Computed values

According to Boltzmann equation in PET-MAD, on a structure that the potential relaxed and DFT didn't, CsNi₃ScHf₂Te₆ [P31m, No. 157] (temperature: 300) has a share of the lattice thermal conductivity that is tunnelling between modes at 300 K by the Boltzmann equation in a learned potential of 8.61 %, a share of the heat-carrying phonons' scattering that is by four-phonon collisions at 300 K by the Boltzmann equation in a learned potential of 6.5 %, a free path beyond which half of the heat is carried at 300 K by the Boltzmann equation in a learned potential of 19.6 nm, a lattice thermal conductivity along a at 300 K by the Boltzmann equation in a learned potential of 1.48 W/(m K), a lattice thermal conductivity along b at 300 K by the Boltzmann equation in a learned potential of 1.48 W/(m K) and a lattice thermal conductivity along c at 300 K by the Boltzmann equation in a learned potential of 0.15 W/(m K).
At the Boltzmann equation in PET-MAD, on a structure that the potential relaxed and DFT didn't level, MgSc₂S₄ thiospinel (temperature: 300) shows a share of the lattice thermal conductivity that is tunnelling between modes at 300 K by the Boltzmann equation in a learned potential of 3.28 %, a share of the heat-carrying phonons' scattering that is by four-phonon collisions at 300 K by the Boltzmann equation in a learned potential of 4.5 %, a free path beyond which half of the heat is carried at 300 K by the Boltzmann equation in a learned potential of 89.1 nm, a lattice thermal conductivity along a at 300 K by the Boltzmann equation in a learned potential of 11.39 W/(m K), a lattice thermal conductivity along b at 300 K by the Boltzmann equation in a learned potential of 11.39 W/(m K) and a lattice thermal conductivity along c at 300 K by the Boltzmann equation in a learned potential of 11.39 W/(m K).
At the Boltzmann equation in PET-MAD, on a structure that the potential relaxed and DFT didn't level, AgP₂ [P2₁/c, No. 14] (temperature: 300) shows a share of the lattice thermal conductivity that is tunnelling between modes at 300 K by the Boltzmann equation in a learned potential of 21.00 %, a share of the heat-carrying phonons' scattering that is by four-phonon collisions at 300 K by the Boltzmann equation in a learned potential of 22.0 %, a free path beyond which half of the heat is carried at 300 K by the Boltzmann equation in a learned potential of 2.5 nm, a lattice thermal conductivity along a at 300 K by the Boltzmann equation in a learned potential of 0.57 W/(m K), a lattice thermal conductivity along b at 300 K by the Boltzmann equation in a learned potential of 0.65 W/(m K) and a lattice thermal conductivity along c at 300 K by the Boltzmann equation in a learned potential of 0.90 W/(m K).
At the Boltzmann equation in PET-MAD, on a structure that the potential relaxed and DFT didn't level, CdSnAs2 [I-42d] (temperature: 300, grain: 50) shows a share of the lattice thermal conductivity that is tunnelling between modes at 300 K by the Boltzmann equation in a learned potential of 1.29 %, a share of the heat-carrying phonons' scattering that is by four-phonon collisions at 300 K by the Boltzmann equation in a learned potential of 16.2 %, a free path beyond which half of the heat is carried at 300 K by the Boltzmann equation in a learned potential of 278.3 nm, a lattice thermal conductivity along a at 300 K by the Boltzmann equation in a learned potential of 10.10 W/(m K), a lattice thermal conductivity along b at 300 K by the Boltzmann equation in a learned potential of 10.10 W/(m K) and a lattice thermal conductivity along c at 300 K by the Boltzmann equation in a learned potential of 10.29 W/(m K). In the lab, it shows a thermal conductivity of 4 W/(m K) (298 K) and a thermal conductivity of 4 W/(m K) (chalcopyrite, 300 K).
At the Boltzmann equation in PET-MAD, on a structure that the potential relaxed and DFT didn't level, Na₂AgAuO₄ [P2/m, No. 10] (temperature: 300) shows a share of the lattice thermal conductivity that is tunnelling between modes at 300 K by the Boltzmann equation in a learned potential of 2.25 %, a share of the heat-carrying phonons' scattering that is by four-phonon collisions at 300 K by the Boltzmann equation in a learned potential of 10.6 %, a free path beyond which half of the heat is carried at 300 K by the Boltzmann equation in a learned potential of 30.0 nm, a lattice thermal conductivity along a at 300 K by the Boltzmann equation in a learned potential of 2.84 W/(m K), a lattice thermal conductivity along b at 300 K by the Boltzmann equation in a learned potential of 32.61 W/(m K) and a lattice thermal conductivity along c at 300 K by the Boltzmann equation in a learned potential of 4.49 W/(m K).
According to Boltzmann equation in PET-MAD, on a structure that the potential relaxed and DFT didn't, LiMg₂AlS₄ [I4̄, No. 82] (temperature: 300) has a share of the lattice thermal conductivity that is tunnelling between modes at 300 K by the Boltzmann equation in a learned potential of 0.57 %, a share of the heat-carrying phonons' scattering that is by four-phonon collisions at 300 K by the Boltzmann equation in a learned potential of 8.2 %, a free path beyond which half of the heat is carried at 300 K by the Boltzmann equation in a learned potential of 103.8 nm, a lattice thermal conductivity along a at 300 K by the Boltzmann equation in a learned potential of 20.40 W/(m K), a lattice thermal conductivity along b at 300 K by the Boltzmann equation in a learned potential of 20.40 W/(m K) and a lattice thermal conductivity along c at 300 K by the Boltzmann equation in a learned potential of 17.84 W/(m K).
At the Boltzmann equation in PET-MAD, on a structure that the potential relaxed and DFT didn't level, MgCd3S4 [P-43m] (temperature: 300) shows a share of the lattice thermal conductivity that is tunnelling between modes at 300 K by the Boltzmann equation in a learned potential of 2.52 %, a share of the heat-carrying phonons' scattering that is by four-phonon collisions at 300 K by the Boltzmann equation in a learned potential of 20.0 %, a free path beyond which half of the heat is carried at 300 K by the Boltzmann equation in a learned potential of 134.2 nm, a lattice thermal conductivity along a at 300 K by the Boltzmann equation in a learned potential of 8.69 W/(m K), a lattice thermal conductivity along b at 300 K by the Boltzmann equation in a learned potential of 8.69 W/(m K) and a lattice thermal conductivity along c at 300 K by the Boltzmann equation in a learned potential of 8.69 W/(m K).
At the Boltzmann equation in PET-MAD, on a structure that the potential relaxed and DFT didn't level, Rb₂WO₃(TeO₃) [P2₁3, No. 198] (temperature: 300) shows a share of the lattice thermal conductivity that is tunnelling between modes at 300 K by the Boltzmann equation in a learned potential of 33.30 %, a share of the heat-carrying phonons' scattering that is by four-phonon collisions at 300 K by the Boltzmann equation in a learned potential of 6.9 %, a free path beyond which half of the heat is carried at 300 K by the Boltzmann equation in a learned potential of 13.9 nm, a lattice thermal conductivity along a at 300 K by the Boltzmann equation in a learned potential of 1.16 W/(m K), a lattice thermal conductivity along b at 300 K by the Boltzmann equation in a learned potential of 1.16 W/(m K) and a lattice thermal conductivity along c at 300 K by the Boltzmann equation in a learned potential of 1.16 W/(m K).
At the Boltzmann equation in PET-MAD, on a structure that the potential relaxed and DFT didn't level, RbCu₃O₂ [P3̄m1, No. 164] (temperature: 300) shows a share of the lattice thermal conductivity that is tunnelling between modes at 300 K by the Boltzmann equation in a learned potential of 15.15 %, a share of the heat-carrying phonons' scattering that is by four-phonon collisions at 300 K by the Boltzmann equation in a learned potential of 19.0 %, a free path beyond which half of the heat is carried at 300 K by the Boltzmann equation in a learned potential of 2.4 nm, a lattice thermal conductivity along a at 300 K by the Boltzmann equation in a learned potential of 1.45 W/(m K), a lattice thermal conductivity along b at 300 K by the Boltzmann equation in a learned potential of 1.45 W/(m K) and a lattice thermal conductivity along c at 300 K by the Boltzmann equation in a learned potential of 0.54 W/(m K).
According to Boltzmann equation in PET-MAD, on a structure that the potential relaxed and DFT didn't, ZnAl₂GeSb₄ [I4̄, No. 82] (temperature: 300) has a share of the lattice thermal conductivity that is tunnelling between modes at 300 K by the Boltzmann equation in a learned potential of 0.19 %, a share of the heat-carrying phonons' scattering that is by four-phonon collisions at 300 K by the Boltzmann equation in a learned potential of 14.4 %, a free path beyond which half of the heat is carried at 300 K by the Boltzmann equation in a learned potential of 937.2 nm, a lattice thermal conductivity along a at 300 K by the Boltzmann equation in a learned potential of 33.34 W/(m K), a lattice thermal conductivity along b at 300 K by the Boltzmann equation in a learned potential of 33.34 W/(m K) and a lattice thermal conductivity along c at 300 K by the Boltzmann equation in a learned potential of 31.00 W/(m K).
According to Boltzmann equation in PET-MAD, on a structure that the potential relaxed and DFT didn't, AlVO4 [Cmcm] (temperature: 300) has a share of the lattice thermal conductivity that is tunnelling between modes at 300 K by the Boltzmann equation in a learned potential of 2.00 %, a share of the heat-carrying phonons' scattering that is by four-phonon collisions at 300 K by the Boltzmann equation in a learned potential of 3.7 %, a free path beyond which half of the heat is carried at 300 K by the Boltzmann equation in a learned potential of 43.6 nm, a lattice thermal conductivity along a at 300 K by the Boltzmann equation in a learned potential of 25.29 W/(m K), a lattice thermal conductivity along b at 300 K by the Boltzmann equation in a learned potential of 21.97 W/(m K) and a lattice thermal conductivity along c at 300 K by the Boltzmann equation in a learned potential of 18.70 W/(m K).
At the Boltzmann equation in PET-MAD, on a structure that the potential relaxed and DFT didn't level, Ac₂O₃ [Ia3̄, No. 206] (temperature: 300) shows a share of the lattice thermal conductivity that is tunnelling between modes at 300 K by the Boltzmann equation in a learned potential of 13.26 %, a share of the heat-carrying phonons' scattering that is by four-phonon collisions at 300 K by the Boltzmann equation in a learned potential of 3.3 %, a free path beyond which half of the heat is carried at 300 K by the Boltzmann equation in a learned potential of 87.8 nm, a lattice thermal conductivity along a at 300 K by the Boltzmann equation in a learned potential of 4.59 W/(m K), a lattice thermal conductivity along b at 300 K by the Boltzmann equation in a learned potential of 4.59 W/(m K) and a lattice thermal conductivity along c at 300 K by the Boltzmann equation in a learned potential of 4.59 W/(m K).